Simulation summary

| Formula | Space group | Case | Method | Remark | Result |
|---|---|---|---|---|---|
| monoclinic HfO2 | P21/c | Mg-Ti pair (Mg_{Hf}–Ti_{Hf}), charge -1, spin 1/2, about C1 symmetry, nucleus: O with 1 Mg at 2.16 Å and 2 Hf at 2.17 to 2.23 Å, with the most spin | r2SCAN on HSE06 geometries | this charge is never the stable one; in a test radical the isotropic part was over 25% off the all-electron value | isotropic ¹⁷O hyperfine coupling a -88.8 MHz; axial ¹⁷O hyperfine coupling b (A∥ = a + 2b) -113 MHz |
| amorphous ternary oxide containing indium and zinc in a mole ratio of 5 to 1 | - | H atom (neighbours In at 1.78 Å (which has 4 O), In at 2.29 Å (5 O); nearest O at 2.65 and 2.81 Å) at an O vacancy holding two H (charge +2; as one H on metal and a hydroxyl; the missing O was bonded to 3 In; nearest metals In at 2.0 Å, In at 2.3 Å, In at 2.7 Å, Zn at 2.8 Å and In at 3.5 Å) | HSE06 on r2SCAN geometries | such values missed their lab check, which had only other elements; a learned potential made the glass | quadrupole coupling C_Q of ²H 0.056 MHz; field-gradient asymmetry η 0.23 |
| α-Al2O3 | R-3c | substitutional Be impurity at the Al site (Be_{Al}), charge +1, spin 1, about C1 symmetry, nucleus: Al with 6 O at 1.83 to 1.99 Å, 1.87 Å from the atom with the most spin | DFT-HSE06 | the isotropic part lacks core polarization | isotropic ²⁷Al hyperfine coupling a -13.4 MHz; axial ²⁷Al hyperfine coupling b (A∥ = a + 2b) 0.66 MHz |
| 4H-SiC | - | Sc-Si pair (Sc_{Si}–Si_{C}), 4H polytype, charge 0, spin 1/2, on the quasi-cubic site of C and the quasi-cubic site of Si, about C3v symmetry, nucleus: C with 4 Si at 1.96 to 1.99 Å and 1 Sc at 2.28 Å, 4.81 Å from the atom with the most spin | DFT-HSE06 | - | isotropic ¹³C hyperfine coupling a -0.27 MHz; axial ¹³C hyperfine coupling b (A∥ = a + 2b) 1.43 MHz; net spin on the atom (in its Voronoi cell) 0.009 electrons; net p spin on the atom (in its PAW sphere) 0.004 electrons |
| Al4Sb3As | P-43m | substitutional I impurity at the As site (I_{As}), atomically ordered alloy | DFT-HSE06 | a charge may not be stable | emission width at 300 K (hole capture at charge +1) 0.41 eV |
| rutile GeO2 | - | substitutional Cd impurity at the Ge site (Cd_{Ge}), charge -1, spin 1/2, about D2h symmetry | DD-PBE0 on HSE06 geometries | - | net spin on all the Cd atoms 0.19 electrons; net spin on all the Ge atoms -0.01 electrons; net spin on all the O atoms 0.82 electrons |
| clean (001) face of TiSi2 in the C54 structure | - | Mo atom (in Cl2MoO; bonded to O and 2 Cl, and to 2 Si and 2 Ti of the surface) of reacted MoOCl4 (split into Cl2Mo (on Si and Ti), O (on Si and Ti) and 2 × Cl (on Ti)), adsorption density 0.64 nm⁻² | r2SCAN+rVV10 | the thin slab distorts; the surface is metastable, as it has a lower form; other products may be lower | longest bond length Mo-Ti (to the surface) 3.05 Å; height above the adsorbate-free surface's top heavy atom 1.7 Å |
| Au_i in amorphous Ti47N33O20 | - | starting positions at the largest voids, after relaxation, mean over sites | DFT-r2SCAN | not checked against measurements; a learned potential made the glass | solution energy (against bulk Au) 1.63 eV |
| amorphous indium gallium zinc oxide with an atomic ratio of In:Ga:Zn = 1:3:2 | - | O atom (neighbours Ga at 1.80 Å (which has 4 O), Zn at 1.94 Å (4 O), Zn at 1.98 Å (4 O)), pristine, quenched model 8, 1 eV broadening, energies calibrated against the measured ZnO peak | r2SCAN with a full core hole | such values missed their lab check; a learned potential made the glass | onset of the O K-edge absorption (where the cross-section reaches 0.25 Mb) 532.14 eV; centroid of the O K-edge absorption (over 528 to 548 eV) 538.46 eV; peak energy of the O K-edge absorption (1st of 2 peaks) 535.4 eV; peak energy of the O K-edge absorption (2nd of 2 peaks) 543.4 eV |
| Ba,Nb co-doped antipolar orthorhombic Pbca Hf0.5Zr0.5O2 with 6.25% Ba and 12.5% Nb on the cation sites | - | cell and ions relaxed to zero stress, single Hf13Zr13Nb4Ba2O64 SQS cell | r2SCAN+rVV10 | - | volume per cation site 33.91 Å³ |
| Si(100)-(2×1), with one OH and one H on each dimer, and every OH on the same side of the row | - | C atom (in COS; bonded to O and S, and to Si of the surface) of reacted COS (inserted into a surface Si-Si bond), coverage 0.85 per nm² | r2SCAN ΔSCF on r2SCAN+rVV10 geometries | not checked against measurements; the surface is metastable, as it has a lower form; other products may be lower; less sure, as electrons probably drifted into a level that the hole pulls down | core-level C 1s binding-energy shift (relative to C bonded to O and S in gaseous COS) -4.87 eV; final-state (screening) part of the C 1s shift (relative to C bonded to O and S in gaseous COS) -3.79 eV |
| hydroxylated bixbyite In2O3(111) with 3.4 bridging OH per nm² | - | etch step *In + *OH + HBr(g) → *In-Br + H2O(g) (HBr turning OH into H2O), 1.78 nm² surface cell | rev-vdW-DF2//r2SCAN+rVV10 | not checked against measurements; a better way to the gas may need less | desorption energy of the gaseous product 0.90 eV |
| bare Al(111) slab | - | surface Al atom (bonded to 6 Al, and to Cl of the adsorbate; 0.3 Å above the adsorbate-free surface's top heavy atom) beside the adsorbed product of the step SiCl4 → SiCl3* + Cl*, adsorption density 0.91 nm⁻² | PBEsol ΔSCF on r2SCAN+rVV10 geometries | its lab check passed, but had no case like this; the product may have lower forms | core-level Al 2p3/2 binding energy (from the Fermi level, calibrated to one measured line) 73.04 eV; core-level Al 2p3/2 binding-energy shift (relative to the substrate's own line) 0.39 eV |
| bare Rh(111) slab | - | Ga atom (in a molecule with no bond to the surface; bonded to 3 C) of intact adsorbed GaEt3, adsorption density 1.01 nm⁻² | r2SCAN on r2SCAN+rVV10 geometries | at best metastable, as a reacted form is lower | Bader charge of Ga (ground state) 1.22 e |
| beta-Si3N4 | P63/m | Hf on Si's site next to Mg on Si's site, in its lowest form at each charge | DD-r2SCAN | not checked against measurements | transition level above valence band (-1/-2) 2.16 eV; pressure coefficient of the transition level's height above the valence band (-1/-2) 7 meV/GPa; pressure coefficient of the transition level's depth below the conduction band (-1/-2) 7 meV/GPa |
| rutile TiO2 | - | vacancy-H pair (V_{Ti}–H_{i}), charge -3, Cs symmetry, local vibrational mode: the 2nd highest of 2, a bend or wag of H across its bond to O | DFT-r2SCAN | the perfect host has unstable modes in r2SCAN | share of the mode's kinetic energy (on the defect's H) 0.88; share of the mode's kinetic energy (on an O 0.97 Å from the defect's H) 0.08; angle of the motion from the c axis (for the defect's H) 67 degrees |
| alpha-GaN | - | Al-Be pair (Al_{Ga}–Be_{Ga}), charge 0, Cs symmetry, local vibrational mode: the 5th highest of 8, in a phonon gap | DFT-r2SCAN | its lab check passed, but had no case like this | isotope shift of the harmonic wavenumber (¹⁵N in place of ¹⁴N at an N 1.88 Å from the defect's Al) -6.4 cm-1 |
| Al8SbAs7 | F-43m | bismuth substituting for aluminum, ordered alloy, 16e Wyckoff site, 4-fold As coordination, average bond length 2.48 Å | DFT-HSE06 | - | zero phonon line (electron capture at charge +1) 0.94 eV; relaxation energy (electron capture at charge +1) 0.15 eV; mean phonon energy (electron capture at charge +1) 33 meV; lower bound on the Huang Rhys factor (electron capture at charge +1) 4.6; classical barrier to nonradiative capture (electron capture at charge +1) 1.03 eV; emission peak if radiative (electron capture at charge +1) 0.79 eV |
| adsorbate-free W(110) surface | - | ordered monolayer of the carboxylic acid C13H10O2 (R-COOH → RCOO* + ½ H2, R = biphenyl-4-yl) | rev-vdW-DF2 | not checked against measurements; a small difference, which magnifies errors; at one density or more, a carboxylate has bent over, and binds through its carbon too | reaction energy per added molecule (on going from 3.54 to 4.04 per nm², negative if favourable) -2.6 eV |
| gaseous VO(OH)2 | - | name: dihydroxooxovanadium | binary-encounter-Bethe (BEB) theory on G0W0 levels//ωB97X-D3(BJ) | not checked against measurements | total electron-impact ionization cross section at 70 eV 8.95 Å²; total electron-impact ionization cross section at 100 eV 9.21 Å²; total electron-impact ionization cross section at 200 eV 8.00 Å²; total electron-impact ionization cross section at 500 eV 5.07 Å²; total electron-impact ionization cross section at 1000 eV 3.18 Å² |
| reaction NiCl2* + H* → NiCl* + HCl* on Ni-terminated δ-Ni2Si(100) (axes b < a < c) precovered with 11.5 H per nm² | - | surface cell area 1.05 nm² | optB88-vdW//rev-vdW-DF2 | the same calculation in rev-vdW-DF2 missed its lab check on clean surfaces' barriers; the layer rearranges into a higher form than its reference, and a lower one may exist; the path's real top is probably higher; only an estimate, as no saddle converged | activation barrier from the separately adsorbed reactants 0.50 eV; energy of the transition state less that on the clean surface, both relative to the gas 0.96 eV |
| c-BN | - | O-vacancy pair (O_{N}–V_{B}), charge +1, spin 3/2, about C3v symmetry, nucleus: N with 4 B at 1.56 to 1.57 Å, 2.41 Å from the atom with the most spin, mean of 6 alike | r2SCAN on HSE06 geometries | a state with opposed spins is lower; not HSE06's ground state | quadrupole coupling eQVzz/h of ¹⁴N 0.39 MHz; net spin on the atom (in its Voronoi cell) 0.053 electrons |
| Nb3Al | Pm-3n | free-standing 0.72 nm thick (100) film, 5 atomic layers, both faces Al/Nb-terminated, 300 K, current along the less conductive in-plane <100> axis | RPBE on rescaled r2SCAN geometries | not checked against measurements; functionals differ widely on its moments | ballistic conductance per width 5.42 G₀/nm; ballistic conductance per cross-sectional area 0.583 ×10¹⁵ S/m²; ratio to the bulk's ballistic conductance per area 0.607; ratio to the bulk's conductivity (at the same constant relaxation time) 0.521 |
| gas-phase abstraction Ir(EtCp)(CO)2 + H → Ir(cyclo[C(CHCH3)CHCHCHCH])(CO)2 + H2 | - | - | transition-state theory with Eckart tunneling on ωB97M-V//ωB97X-D3(BJ) | not checked against measurements | log10 of the rate constant in cm³ molecule⁻¹ s⁻¹ (100 °C, high-pressure limit) -14.4; log10 of the rate constant in cm³ molecule⁻¹ s⁻¹ (200 °C, high-pressure limit) -13.7; log10 of the rate constant in cm³ molecule⁻¹ s⁻¹ (300 °C, high-pressure limit) -13.2; log10 of the rate constant in cm³ molecule⁻¹ s⁻¹ (400 °C, high-pressure limit) -12.8 |
| MgO | Fm-3m | lattice O atom given an initial recoil energy, E_PKA = 42.8 eV, single run, coordination 6 Mg, 184-atom box, 0 K, recoil angle ≈3° to [211] and 33° to a PKA-to-neighbor bond vector, impact parameter b = 1.1 Å for Mg 1.8 Å ahead | HSE06 on r2SCAN geometries | not checked against measurements | potential energy over the perfect crystal's (at the trajectory's highest frame) 32.30 eV |
| clean palladium (111) surface | - | reaction N2H4 → NHNH2* + H* (dissociative adsorption), 1.05 nm² surface cell | transition-state theory on RPBE//r2SCAN+rVV10 | r2SCAN+rVV10 missed its lab check on barriers; its electronic state is in doubt | log10 of the rate of crossing the barrier in s⁻¹ (from the gas at 1 Torr, per free site, 300 °C) -4.2; log10 of the rate of crossing the barrier in s⁻¹ (from the gas at 1 Torr, per free site, 400 °C) -3.4; log10 of the rate constant of crossing the barrier in s⁻¹ (from the adsorbed state, 100 °C) 2.0; log10 of the rate constant of crossing the barrier in s⁻¹ (from the adsorbed state, 200 °C) 4.3; log10 of the rate constant of crossing the barrier in s⁻¹ (from the adsorbed state, 300 °C) 5.8; log10 of the rate constant of crossing the barrier in s⁻¹ (from the adsorbed state, 400 °C) 6.9 |
| a-InGaZnO4 surface at a coverage of 6.9 OH/nm² | - | band of the rock of CH3 bonded to Si (the 2nd highest in wavenumber of 3 such; one mode per cell) at the reacting site before the step O-H* + O-SiMe2(NMe2)* → (O)2SiMe2* + HNMe2 (earlier: SiMe2(NMe2)2 binds at O-H and loses NMe2 as HNMe2), cell area 1.2 nm² | DFT-PBEsol | not checked against measurements; one small patch, and a learned potential made the glass; rough, from few k-points | infrared intensity (per cell, summed over both in-plane directions) 3.3 km/mol |
| C2H4 on mono-H-terminated Ge(100)-(2×1), both dimer atoms carrying one H each | - | non-dissociative adsorption, θ = 0.78 nm⁻² | rev-vdW-DF2//r2SCAN+rVV10 | not checked against measurements; at best metastable, as a reacted form is lower in r2SCAN+rVV10 | adsorption energy (negative if bound) -0.15 eV |
| polar Pca2₁ HfO2 containing Be on 3.12% of cation sites together with compensating O-site vacancies on 1.56% of O sites | - | ε = -2% (biaxial), (111) film, Hf31BeO63 SQS supercell, uniform P reversal, oxygen moving across the cation planes via a Pbcm structure | DFT-r2SCAN | not checked against measurements | switching barrier 161.0 meV per formula unit; energy of the reversed state relative to the start, with the dopants left in place 11.5 meV per formula unit; spontaneous polarization (half the charge switched along c) 69.3 μC/cm² |
| O vacancy plus S close to the interface between monoclinic-phase HfO2(001) and amorphous SiO2 | - | m-HfO2 side of interface 1, defect-interface separation 0.2 Å | TASK | one site in one model; shallow levels aren't counted; the defect moves or rebonds away from this site; includes a wider rearrangement of the stack | stable charge with the Fermi level at the VBM of monoclinic HfO2 2 e; stable charge with the Fermi level at the CBM of monoclinic HfO2 0.00 e |
| noncrystalline SiO2 with a mixed termination of Me3SiO (2.1 per nm²) and OH (2.1 per nm²) | - | etch step (*O)3Si(OSi(CH3)3) + HF(g) + HF(g) → (*O)3SiF + HF(g) + Si(CH3)3(OH)(g) (HF replacing OSi(CH3)3, with a second HF as the proton's relay), scission of the 1.59 Å bond at the Si with starting Si-O bonds of 1.59, 1.61, 1.65 and 1.65 Å, in-plane cell area 1.45 nm² | r2SCAN+rVV10 | one patch of a glass that a learned potential made; one site of one small amorphous model; the product has a lower form | highest occupied level of the slab (after the step, with any gaseous product gone, relative to vacuum) -7.19 eV; lowest unoccupied level of the slab (after the step, with any gaseous product gone, relative to vacuum) -1.58 eV; change in the cell's outward dipole (after the step, with any gaseous product gone, from the surface before the step) -0.14 e Å |
| cubic BAs | F-43m | Pt at an interstitial site (Pt_{i}), μi = μi(pure element) for every species | r2SCAN with HSE06 band edges | a lower state may be missing; not checked against measurements | formation energy with Fermi level in mid gap 5.47 eV; most stable charge with Fermi level in mid gap 0.00 e |